Simulation summary

Compound  Space group  System  Theory  Work function φ [eV]
(100)-oriented Y$_{2}$PdCuAl$_{4}$ surface  Amm2, #38  YCu termination above Al  r2SCAN  2.77
(111)-oriented Fe$_{2}$NiGa inverse Heusler alloy surface  -  a half-occupied layer of Fe termination above Fe and Ni  r2SCAN  3.78
(11$\bar{2}$2)-oriented Ti$_{6}$O surface  P$\bar{3}$1c, #163  3 Ti termination above O  r2SCAN  3.93
(001)-oriented CuBi surface  Pmma, #51  Bi termination above Bi and Cu  r²SCAN+rVV10  3.93
(001)-oriented BaAg$_{2}$GaSn surface  Imm2, #44  Ag termination above Sn  r2SCAN  3.98
(001)-oriented La$_{2}$NiAgZn surface  P2$_{1}$/m, #11  LaAg termination above Zn  r2SCAN  2.90
(100)-oriented orthorhombic lanthanum titanium trioxide surface  -  2 O termination above La  r2SCAN  2.71
Y2Co12P7  P-6  (11-20) surface, ending in Co over Y2P, Co and P  r2SCAN  3.23